First-principles data

ZnHg<sub>4</sub>Se<sub>2</sub>Te<sub>3</sub> (#8) / MACE-MPA-0 (machine-learned potential) / shear sound speed (polycrystalline) 1.426 km/s / Debye temperature derived from elastic moduli 148.5 K